Computed values

## InGaAl2O6 in R3
PBEsol results
transverse speed of sound in a polycrystal: 4.363 km/s
elastic Debye temperature: 678.0 K

## Cu₄Zn₂HfTiSe₈ in C2
PET-MAD-S 1.6 (machine-learned potential) results
energy of formation: -0.73 eV/atom